Computed values

formula  symmetry  system  functional  remark  substitution energy [eV]
Ga5Al3Sb8  Cm  Ge substituting for Al (site 2 of 3), 1 in 6  HSE06  doubtful: it includes the strain energy of another functional's geometry  1.45
CsK4CuO2Se  P4/mmm  F substituting for O, 1 in 8  HSE06  -  -0.53
TaNb₂AlB₈  #191  W atom occupying a Ta lattice site, 1 in 4  BEEF-vdW  -  1.64
BiSbAs2  Pm  Ge substituting for As (next to 2 Bi and 4 Sb), 1 in 16  PBEsol  -  0.36
Sn₂GeSi₉  #1  In atom occupying a Sn lattice site (next to 2 Ge and 2 Si), 1 in 4  r²SCAN  doubtful  0.33
Hg₂ZnSe₃  #156  P atom occupying a Se lattice site (next to 4 Hg), 1 in 12  WC  doubtful: it includes the strain energy of another functional's geometry  1.07
MgCd₅Te₆  #115  I atom occupying a Te lattice site (site 1 of 3), 1 in 12  r²SCAN  -  1.12
SrPt₂GaAl  #119  Co atom occupying a Pt lattice site, 1 in 10  r²SCAN  -  2.44
Cd₄HgSeTe₄  #1  Zn atom occupying a Cd lattice site (site 4 of 4), 1 in 12  HSE06  -  -0.04
Cr₂Ta₂C₃  #2  Zr atom occupying a Ta lattice site, 1 in 10  HSE06  -  -0.58
Mg₂PdO₄  #74  Li atom occupying a Mg lattice site (6-fold site), 1 in 16  HSE06  doubtful: it includes the strain energy of another functional's geometry  4.32
zinc-blende ZnSe  -  Ag atom occupying a Zn lattice site, 1 in 16  PBEsol+D3  doubtful: it includes the strain energy of another functional's geometry  1.84
SnSi₆C₂Ge₅  #1  Sb atom occupying a Ge lattice site (site 1 of 5), 1 in 10  PBEsol  -  0.93
V₅S₄  #87  I atom occupying a S lattice site, 1 in 12  MACE-MPA-0 (machine-learned potential)  -  2.63
Sc₄InBiO  #11  Ta atom occupying a Sc lattice site (site 1 of 3), 1 in 16  PBEsol  -  2.54
Sn₃O₄  #14  Si atom occupying a Sn lattice site (3-fold site), 1 in 12  rVV10  -  -0.59
Sr₂GeAsSb  #2  Ga atom occupying a Ge lattice site, 1 in 6  vdW-DF2  doubtful: it includes the strain energy of another functional's geometry  -0.30
Zr3AlC2 MAX phase  P63/mmc  In substituting for Zr (6-fold site), 1 in 18  PBEsol  -  5.43
CsRbAuP  #11  K atom occupying a Rb lattice site, 1 in 8  r²SCAN+rVV10  -  0.02
NiZrP₂  #129  B atom occupying a P lattice site (8-fold site), 1 in 16  MACE-MPA-0 (machine-learned potential)  -  1.55
AuSnSb₂  #122  Si atom occupying a Sn lattice site, 1 in 8  HSE06  -  0.41
AgAl₅  #156  In atom occupying an Al lattice site (site 6 of 10), 1 in 40  r²SCAN  -  0.85
HgGeSb₂  #122  Al atom occupying a Ge lattice site, 1 in 10  BEEF-vdW  -  -0.28
A15 Mo3Al  Pm-3n  Ti substituting for Al, 1 in 8  r²SCAN+rVV10  -  0.85